DFT results

Calculations on the (111) surface of SrYScTe4 (P2/m) (ending in Te over SrYScTe2, from the bulk band edges) with r²SCAN+rVV10 yield an electron affinity of 4.1 eV.
With hybrid DFT (HSE06), we obtain for a rhombohedral MgPdO3(10-11) slab (#161) (O-terminated, with Mg, O and Pd beneath, from the bulk band edges) an electron affinity of 5.5 eV.
With hybrid DFT (HSE06), we obtain for an orthorhombic BaBiO2I(010) slab (#63) (terminated by a half layer of I, with Ba and Bi beneath, from the bulk band edges) an electron affinity of 3.1 eV.
With hybrid DFT (HSE06), we obtain for the (021) surface of Ba5Si2N6 (P212121) (ending in 2 Ba over Ba, N, N and 2 Ba, from the bulk band edges) an electron affinity of -0.1 eV.
Calculations on the (131) surface of Sc2Se3 (C2/c) (ending in Sc2Se3 over Sc2Se3, from the bulk band edges) with hybrid DFT (HSE06) yield an electron affinity of 4.2 eV.
With hybrid DFT (HSE06), we obtain for the (110) surface of pyrochlore Sc2Si2O7 (Fd-3m) (ending in half a plane of ScSi over 2 O, from the bulk band edges) an electron affinity of 1.9 eV.
With DFT (r2SCAN), we obtain for a rhombohedral DyZnPO(10-14) slab (#166) (ZnO-terminated, with P beneath, from the bulk band edges) (remark: 4f levels left out) an electron affinity of 2.8 eV.
With hybrid DFT (HSE06), we obtain for the (011) surface of Ba2GaSbS5 (Pnma) (ending in BaS over SbS2, from the bulk band edges) an electron affinity of 2.1 eV.
Calculations on a monoclinic Y2BiGaS6(100) slab (#11) (Bi-terminated, with a half layer of S and S beneath, from the bulk band edges) with hybrid DFT (HSE06) yield an electron affinity of 1.8 eV.
Calculations on the (001) surface of monoclinic SrVO2(PO4) (#14) (O-terminated, with Sr beneath, from the bulk band edges) with hybrid DFT (HSE06) yield an electron affinity of 4.4 eV.
Calculations on the (10-12) surface of SrCd2Sb2 (P-3m1) (ending in Sb over Cd, from the bulk band edges) with r²SCAN+rVV10 yield an electron affinity of 4.0 eV.
With r²SCAN+U, we obtain for a monoclinic NbVO4(110) slab (#12) (O-terminated, with O and V beneath, from the bulk band edges) an electron affinity of 3.8 eV.
When Y2O3 (Ia-3) is measured, the electron affinity is 1.84 eV. With DFT (r2SCAN), we obtain for an A-type Y2O3(10-11) slab (#164) (terminated by a half layer of O, with Y beneath, from the bulk band edges) an electron affinity of 1.5 eV.
Calculations on the (210) surface of Ca2NF (Fd-3m) (ending in Ca over Ca2N2F2, from the bulk band edges) with hybrid DFT (HSE06) yield an electron affinity of 0.3 eV.
With hybrid DFT (HSE06), we obtain for a cubic InTaF6(100) slab (#225) (F-terminated, with InTaF4 beneath, from the bulk band edges) an electron affinity of 2.8 eV.
With hybrid DFT (HSE06), we obtain for a tetragonal Sr2FeSbO6(001) slab (#87) (Sr2O2-terminated, with FeSbO4 beneath, from the bulk band edges) an electron affinity of 0.9 eV.
With DFT (r2SCAN), we obtain for a Dion–Jacobson phase CsSr2Nb3O10(101) slab (terminated by a half layer of O, with O and Sr beneath, from the bulk band edges) an electron affinity of 4.0 eV.
Calculations on the (11-20) surface of Sr3MgPtO6 (R-3c) (ending in 2 Sr over 2 O, from the bulk band edges) with hybrid DFT (HSE06) yield an electron affinity of -0.5 eV.
Calculations on the (110) surface of Cu2ZnSiTe2S2 (C2) (ending in half a plane of Zn over S, from the bulk band edges) with hybrid DFT (HSE06) yield an electron affinity of 4.1 eV.
With hybrid DFT (HSE06), we obtain for an orthorhombic TeO2(110) slab (#26) (O-terminated, with TeO beneath, from the bulk band edges) an electron affinity of 3.5 eV.
Calculations on a tetragonal Ba2Mn2OSe2F2(001) slab (#139) (terminated by a half layer of Se, with Ba beneath, from the bulk band edges) with DFT (r2SCAN) yield an electron affinity of 3.6 eV.
With r²SCAN+U, we obtain for the (110) surface of CaFeO2 (P-421m) (ending in half a plane of Fe over O, from the bulk band edges) an electron affinity of 3.1 eV.
With hybrid DFT (HSE06), we obtain for a tetragonal SrRuO4(101) slab (#88) (O-terminated, with O, Ru and O beneath, from the bulk band edges) an electron affinity of 5.7 eV.
With DFT (r2SCAN), we obtain for the (100) surface of BaSrAg2Se2F2 (P4mm) (ending in SrAgSeF over BaAgSeF, from the bulk band edges) an electron affinity of 3.0 eV.